First-principles data

cubic InRhZrMg in F-43m by DFT (PBEsol) (remark: without LO-TO splitting) -> maximum zone-center phonon frequency (no LO-TO splitting) 297 cm-1
Y4LuP5 in I4/m by PET-OMat-S (machine-learned potential) (remark: without LO-TO splitting) -> maximum zone-center phonon frequency (no LO-TO splitting) 285 cm-1
Nb6GaAl in P-6m2 by MACE-MPA-0 (machine-learned potential) (remark: without LO-TO splitting) -> maximum zone-center phonon frequency (no LO-TO splitting) 271 cm-1
tetragonal AlMo2Nb3 in P4/mmm by MACE-MPA-0 (machine-learned potential) (remark: without LO-TO splitting) -> maximum zone-center phonon frequency (no LO-TO splitting) 293 cm-1
tetragonal Al3Fe2Ru in P4/mmm by SevenNet-l3i5 (machine-learned potential) (remark: without LO-TO splitting) -> maximum zone-center phonon frequency (no LO-TO splitting) 349 cm-1
monoclinic ZnHg3Se3Te in Pm by Stillinger-Weber (force field) (remark: without LO-TO splitting) -> maximum zone-center phonon frequency (no LO-TO splitting) 296 cm-1
rhombohedral SnVO2 in R-3m by DFT (PBEsol) (remark: without LO-TO splitting) -> maximum zone-center phonon frequency (no LO-TO splitting) 484 cm-1
HoAs2O4Cl in P4/mmm by SevenNet-0 (machine-learned potential) (remark: without LO-TO splitting) -> maximum zone-center phonon frequency (no LO-TO splitting) 580 cm-1
β-CdUO4, +2.4% strain applied along the [001] axis by r2SCAN meta-GGA (remark: without LO-TO splitting) -> maximum zone-center phonon frequency (no LO-TO splitting) 721 cm-1
rhombohedral Pb3BaLiB3N6 in R-3m by PET-MAD-S 1.6 (machine-learned potential) (remark: without LO-TO splitting) -> maximum zone-center phonon frequency (no LO-TO splitting) 1618 cm-1
trigonal Pb3SSe2 in P-3m1, under biaxial strain of -1.5% in the (0001) plane by DFT-LDA (remark: without LO-TO splitting) -> maximum zone-center phonon frequency (no LO-TO splitting) 208 cm-1
orthorhombic PbMg3H2 in Cmcm by HSE06 hybrid DFT (remark: without LO-TO splitting) -> maximum zone-center phonon frequency (no LO-TO splitting) 1310 cm-1